Calculated properties

Al<sub>2</sub>ZrO<sub>5</sub> (Cmcm) / LDA / hole eff. mass (directional harmonic avg.) 1.114 m0
chromium silicon tritelluride (R-3), 2D sheet, 2-layer / r2SCAN / hole eff. mass (directional harmonic avg.) 0.261 m0 / max. atomic spin moment m<sub>s</sub> 3.301 μB
SrMgHfTiO6 (Pmmm) / RPBE (remark: doubtful) / hole eff. mass (directional harmonic avg.) 1.508 m0
BiSb<sub>5</sub>Se<sub>2</sub>Te<sub>7</sub> (Cm), 2D sheet, 1 layer thick / LDA / hole eff. mass (directional harmonic avg.) 0.383 m0
Sb2Te3 (R-3m), sheet, 2 layers / r2SCAN / hole eff. mass (directional harmonic avg.) 0.399 m0
ScNbO4 (C2/c) / PBE (remark: doubtful) / hole eff. mass (directional harmonic avg.) 2.449 m0
Sb<sub>2</sub>NbAsO<sub>10</sub> (Amm2) / PBEsol / hole eff. mass (directional harmonic avg.) 1.855 m0
ordered Al<sub>0.375</sub>In<sub>0.125</sub>Ga<sub>0.5</sub>As (R3m) / PBE / hole eff. mass (directional harmonic avg.) 0.125 m0
ordered InSe<sub>0.5</sub>S<sub>0.5</sub> (R3m), 2D sheet, 4-layer / rVV10 / hole eff. mass (directional harmonic avg.) 1.978 m0
ordered Ga<sub>0.75</sub>Al<sub>0.25</sub>As<sub>0.25</sub>P<sub>0.5</sub>Sb<sub>0.25</sub> (Pmm2) / PBEsol (remark: doubtful) / hole eff. mass (directional harmonic avg.) 0.300 m0
Mg<sub>6</sub>Al<sub>2</sub>ScGaO<sub>12</sub> (Pm) / PBEsol (remark: doubtful) / hole eff. mass (directional harmonic avg.) 3.229 m0
BiSbTe<sub>3</sub> (P2/m), 2D sheet, 1 layer thick / PBE+D3(BJ) / hole eff. mass (directional harmonic avg.) 0.260 m0